At the r²SCAN level, orthorhombic N2NbV (space group Pmm2) (+0.5% [010] uniaxial strain) shows a DOS near EF (about ±0.2 eV) of 0.107 states/eV per atom, an E_strain of 0.358 meV atom⁻¹ and a stress along the uniaxial loading direction (positive for tension) of 2.722 GPa.

At the GGA-PBEsol level, tetragonal Fe5MnPt2 (space group I4/mmm) shows a DOS near EF (about ±0.2 eV) of 1.166 states/eV per atom, a spin polarisation near the Fermi level of -31.53 %, a maximum site-projected spin moment of 2.953 μ_B, a magnetocrystalline anisotropy energy (positive for an easy axis) of 0.647 meV atom⁻¹, an E_MCA/V (easy axis positive) of 8.243 MJ/m³ and an orbital magnetic moment μL of the most magnetic species of 0.093 μ_B.

At the GGA-PBEsol level, orthorhombic Ge2PbSi (space group Amm2) shows a DOS near EF (about ±0.2 eV) of 0.088 states/eV per atom.

According to LDA (VWN), WCo2 (space group Fd-3m) (no spin) has a DOS near EF (about ±0.2 eV) of 1.650 states/eV per atom.